Q: What does DFT (r2SCAN) give for a near-interface V_In at the cation-terminated In0.5Ga0.5As(001)/Al2O3 interface (3.3 Å into the In0.5Ga0.5As from interface 2, the lower cation-terminated (001) face of In0.5Ga0.5As against Al2O3, at a site bonded to 4 As) (remark: one site in one model; one charge is only metastable; the defect moves or rebonds away from this site; includes a wider rearrangement of the stack; the same calculation in HSE06 missed its lab check)?
A: The transition level above valence band of In0.5Ga0.5As (+1/0) is 0.23 eV.